{"formula": "ordered Mg₀.₅Zn₀.₅O", "sg": "Pm", "case": "(010) biaxial strain, ε = -2%", "xc": "rigid-ion Morse (force field)", "strain energy E_s [meV/atom]": 3.374, "avg. in-plane stress (+ = tension) [GPa]": -2.091}